monoclinic hafnium dioxide, Mn incorporated on the Hf sublattice, charge -2, 5 unpaired electrons by r2SCAN → Mn off-centering distance d_off 0.06 angstrom